Computed values

| crystal | space group | case | functional | work function [eV] |
|---|---|---|---|---|
| HfTaN2 (10-10) surface | P-3m1, #164 | t_film = 7.7 Å | HSE | 4.13 |
| VMo4 (100) surface | C2/m, #12 | t_film = 6.3 Å | LDA | 4.38 |
| IrPt8 (100) surface | I4/mmm, #139 | t_film = 8.3 Å | vdW-DF-cx | 5.60 |
| Au2InSn (11-20) surface | R3m, #160 | t_film = 7.9 Å | LDA | 4.44 |